Simulation summary

| Compound | Space group | Case | Method | Result |
|---|---|---|---|---|
| orthorhombic NbTiP2 | Imm2 | (100) surface, 6.6 Å thick layer | DFT-PBE | mean nearest-neighbour distance 2.430 Å; separation of the film's two opposite outermost atomic planes 5.094 Å; separation of the closest pair of atoms 2.397 Å |
| CdTe | - | (10-10)-cut slab, ca. 12 Å thick, outermost tellurium exchanged for sulfur | DFT-PBE | mean nearest-neighbour distance 2.684 Å; height difference Δz between the highest and lowest atoms 8.800 Å; minimum distance d_min from a substitution site to any atom in the rest of the slab 2.458 Å |
| rhombohedral ZnSiN2 | R-3m | (11-20) surface, 8.5 Å thick layer | DFT-PBE | mean nearest-neighbour distance 1.858 Å; separation of the film's two opposite outermost atomic planes 7.910 Å; separation of the closest pair of atoms 1.739 Å |
| YSc2In2N5 | Imm2 | (010) surface, 9.4 Å film | DFT-PBE | mean nearest-neighbour distance 2.272 Å; separation of the film's two opposite outermost atomic planes 7.183 Å; separation of the closest pair of atoms 2.170 Å |